OH/NH-terminated β-Si3N4(0001) (6.0 OH/nm², 6.0 NH/nm²), etch step (*N)Si(OH)3 + H2O(g) + H2O(g) → *NH + H2O(g) + Si(OH)4(g) (H2O breaking the last Si-N back bond, with a second H2O as the proton's relay; once the site has reacted with 2 H2O), 1.50 nm² cell / r2SCAN+rVV10 (remark: one edge is a state of the slab's back; the reference surface relaxed to a lower form; the surface is metastable, as it has a lower form) / highest occupied level of the slab (before the step, relative to vacuum) -6.47 eV / lowest unoccupied level of the slab (before the step, relative to vacuum) -1.83 eV / highest occupied level of the slab (after the step, with any gaseous product gone, relative to vacuum) -6.43 eV
α-cristobalite SiO2(101) with a single-silanol density of 4.9 nm⁻², reaction Ga-O-H* + GaMe3 → Ga-O-GaMe2* + CH4 (next cycle's ligand exchange; following O-H* + GaMe3 → O-GaMe2* + CH4 and then O-GaMe2* + H2O → O-GaMe(OH)* + CH4 and then O-GaMe(OH)* + H2O → O-Ga(OH)2* + CH4; the grafted Ga is bonded to one O and one OH of the surface), 1.63 nm² cell / r2SCAN+rVV10 (remark: the starting surface has a lower form) / highest occupied level of the slab (before the step, relative to vacuum) -7.76 eV / lowest unoccupied level of the slab (before the step, relative to vacuum) -1.70 eV / change in the cell's outward dipole (at the transition state, from the surface before the step) -0.03 e Å / Hirshfeld charge of the reacting O atom (at the transition state) -0.31 e
H/Si(100)-(2×1) with one H at each end of every dimer, reaction Si-H* + P(NMe2)3 → Si-P(NMe2)2* + HNMe2 (ligand exchange on a hydrogen-ended surface), 1.18 nm² cell / r2SCAN+rVV10 (remark: its k-points omit Γ, so the gap may be too wide) / highest occupied level of the slab (before the step, relative to vacuum) -5.26 eV / lowest unoccupied level of the slab (before the step, relative to vacuum) -3.56 eV
slab of Ge(111) whose top-layer atoms are each capped with one H, etch step (*Ge)GeHF2 + HF(g) → *GeH + GeHF3(g) (HF breaking the last Ge-Ge back bond), 1.25 nm² cell / r2SCAN+rVV10 (remark: its k-points omit Γ, so the gap may be too wide) / highest occupied level of the slab (before the step, relative to vacuum) -5.08 eV / lowest unoccupied level of the slab (before the step, relative to vacuum) -3.60 eV / highest occupied level of the slab (after the step, with any gaseous product gone, relative to vacuum) -4.69 eV
bare GaSb(110), etch step *GaF + HF(g) → *GaF-F + H (on 1 Sb), where F is shared with Ga (HF splitting its H-F bond; once the site has reacted with 1 HF), 1.58 nm² cell / r2SCAN+rVV10 (remark: its k-points omit Γ, so the gap may be too wide) / highest occupied level of the slab (before the step, relative to vacuum) -5.33 eV / lowest unoccupied level of the slab (before the step, relative to vacuum) -4.00 eV
hydroxylated α-Al2O3(0001), with 15.3 bridging OH per nm², reaction O-AlMe(OiPr)* + O → O-Al(OiPr)(CH2)* + OH (hydrogen abstraction by a radical; following O-H* + AlMe2(OiPr) → O-AlMe(OiPr)* + CH4; the grafted Al is bonded to one O and one OH of the surface), 1.37 nm² cell / r2SCAN+rVV10 / highest occupied level of the slab (before the step, relative to vacuum) -5.76 eV / lowest unoccupied level of the slab (before the step, relative to vacuum) -0.89 eV / highest occupied level of the slab (after the step, with any gaseous product gone, relative to vacuum) -5.19 eV / lowest unoccupied level of the slab (after the step, with any gaseous product gone, relative to vacuum) -2.15 eV
bare Si0.5Ge0.5(100), with buckled dimers (p(2×2)), etch step SF4(g) → F (on 1 Si) + SF3 (on 1 Ge) (SF4 breaking its S-F bond), 1.22 nm² cell / r2SCAN+rVV10 (remark: its k-points omit Γ, so the gap may be too wide; one random arrangement of the alloy) / highest occupied level of the slab (before the step, relative to vacuum) -5.29 eV / lowest unoccupied level of the slab (before the step, relative to vacuum) -4.72 eV